Calculated properties

| Formula | Space group | System | Method | Remark | Result |
|---|---|---|---|---|---|
| Tl3Dy | Pm-3m | zinc at the thallium position, 1 out of 24 | PBEsol | - | spin polarization around the Fermi energy -70.82 %; maximum atom-resolved spin moment 4.614 μB |
| (1 0 0)-oriented NiMnYGe2 surface | I-4m2 | film thickness 6.0 Å | r2SCAN | doubtful | spin polarization around the Fermi energy -9.00 % |
| VO2(R) | - | selenium at the oxygen position, 1 out of 16 | r2SCAN | doubtful: the cell may not be fully relaxed | spin polarization around the Fermi energy 83.58 % |
| Al3Co4Ta | I4/mmm | zinc at the aluminum position (site 2 of 2), 1 out of 12 | r2SCAN | doubtful | spin polarization around the Fermi energy 29.08 %; total spin moment per cell 9.292 μB |
| TiMg7H16 | Fm-3m | - | r2SCAN | doubtful | spin polarization around the Fermi energy -10.38 % |
| TiPt2Se3Te3 | P3m1 | neutral Pt vacancy (next to 3 Se and 3 Te), 36-atom cell | r2SCAN+D3(BJ) | - | spin polarization around the Fermi energy 21.87 %; total spin moment per cell 0.941 μB |
| Rb2LiVBr6 | P-3m1 | neutral Li interstitial, 30-atom cell | r2SCAN | - | spin polarization around the Fermi energy 100 %; total spin moment per cell 7 μB; maximum atom-resolved spin moment 2.222 μB |
| (1 0 0)-oriented Os2ErSi2 surface | I4/mmm | film thickness 4.1 Å | SCAN+rVV10 | - | spin polarization around the Fermi energy -1.81 %; maximum atom-resolved spin moment 2.990 μB |
| (1 1 0)-oriented Ni3PtFe3Mn surface | P4mm | film thickness 3.7 Å | WC | doubtful | spin polarization around the Fermi energy -64.56 % |
| Ti4CrCN4 | C2/m | neutral Ti vacancy (next to 1 C and 5 N), 30-atom cell | r2SCAN+rVV10 | not the ground state | spin polarization around the Fermi energy -9.86 %; total spin moment per cell 6.109 μB; maximum atom-resolved spin moment 2.310 μB |
| InNi2CoSb | P-6m2 | tin at the indium position, 1 out of 6 | HSE06 | - | spin polarization around the Fermi energy -29.34 %; maximum atom-resolved spin moment 1.557 μB |
| FeCo2Si | Fm-3m | lead at the iron position, 1 out of 8 | r2SCAN-L | doubtful | spin polarization around the Fermi energy -62.05 % |
| PtIr6Fe | P4/mmm | neutral vacant platinum site, calculated in a cell of 32 atoms | HSE06 | doubtful: the cells may be in different spin or electronic states, so their differences needn't come from the stated change | spin polarization around the Fermi energy 0.70 %; total spin moment per cell 18.73 μB |
| Co3Si | P6_3/mmc | zinc at the silicon position, 1 out of 6 | r2SCAN | - | spin polarization around the Fermi energy -61.26 %; total spin moment per cell 25.37 μB; maximum atom-resolved spin moment 1.715 μB |
| MgTb | Pm-3m | Mn substituting for Mg, 25% Mn | PBEsol | - | spin polarization around the Fermi energy -77.04 %; total spin moment per cell 27.33 μB; maximum atom-resolved spin moment 5.847 μB |
| IrCaO4 | P2_1/c | ruthenium at the iridium position, 1 out of 4 | PBEsol | doubtful: the cells may be in different spin or electronic states, so their differences needn't come from the stated change | spin polarization around the Fermi energy 4.43 %; total spin moment per cell 1.886 μB; maximum atom-resolved spin moment 0.321 μB |
| V3Zr4N7 | R3m | sulfur at the nitrogen position (site 7 of 7), S doping level: 14.3% | r2SCAN | - | spin polarization around the Fermi energy 49.57 %; maximum atom-resolved spin moment 1.779 μB |
| (1 1 0)-oriented MnNb4Ta3 surface | P4/mmm | film thickness 4.5 Å | HSE06 | - | spin polarization around the Fermi energy 0.90 %; maximum atom-resolved spin moment 3.944 μB |
| (0 0 1)-oriented Au2Ho surface | I4/mmm | film thickness 9.0 Å | PBEsol | - | spin polarization around the Fermi energy -82.53 %; maximum atom-resolved spin moment 3.518 μB |
| (0 1 0)-oriented CrZr2N3 surface | Immm | film thickness 9.0 Å | optPBE-vdW | doubtful | spin polarization around the Fermi energy -44.24 % |
| (11-20)-oriented Cu2Ag3Co surface | P3m1 | film thickness 4.1 Å | r2SCAN | - | spin polarization around the Fermi energy -25.79 %; maximum atom-resolved spin moment 2.144 μB |
| W2V2S7Se | P3m1 | neutral V vacancy (next to 6 S), 36-atom cell | HSE06+D3(BJ) | doubtful | spin polarization around the Fermi energy 22.96 %; total spin moment per cell 3.592 μB |
| Au3Mn | - | film with its surfaces parallel to the (100) planes, ≈8-Å-thick layer | WC | - | spin polarization around the Fermi energy -30.82 %; maximum atom-resolved spin moment 4.382 μB |
| Sn3CoIr2Sc3 | P-62m | niobium at the scandium position, 1 out of 9 | r2SCAN+rVV10 | - | spin polarization around the Fermi energy -18.39 % |
| MoNb2Se4Te2 | P3m1 | tantalum at the niobium position (site 2 of 2), Ta doping level: 25% | optB88-vdW | doubtful: a missing or small moment may come from starting with too little spin, or none | spin polarization around the Fermi energy -0.10 %; total spin moment per cell 0.196 μB; maximum atom-resolved spin moment 0.111 μB |
| CuEuSb | P6_3/mmc | lead at the antimony position, 1 out of 8 | r2SCAN | - | spin polarization around the Fermi energy 96.39 %; total spin moment per cell 55.23 μB; maximum atom-resolved spin moment 6.894 μB |
| (1 0 1)-oriented Fe2BaSi2 surface | I4/mmm | film thickness 3.8 Å | LDA | doubtful | spin polarization around the Fermi energy -47.88 % |
| VWNb2S8 | Pmm2 | - | HSE06+D3(BJ) | doubtful | spin polarization around the Fermi energy -17.62 % |
| WRbCl6 | R-3m | vanadium at the tungsten position, 1 out of 4 | PBEsol | - | spin polarization around the Fermi energy 60.25 %; total spin moment per cell 3 μB; maximum atom-resolved spin moment 0.765 μB |
| NdMg2Si2 | P4/mmm | - | r2SCAN | - | spin polarization around the Fermi energy 64.71 %; maximum atom-resolved spin moment 2.978 μB |
| YMn2GeSi | I4mm | (100) surface, 3.9 Å film | r2SCAN | - | spin polarization around the Fermi energy 6.19 %; maximum atom-resolved spin moment 3.420 μB |
| Ru3Nb | - | film with its surfaces parallel to the (0001) planes, t ≈ 9 Å, outermost Ru atoms replaced with Co | HSE06 | - | spin polarization around the Fermi energy 6.67 %; maximum atom-resolved spin moment 1.955 μB |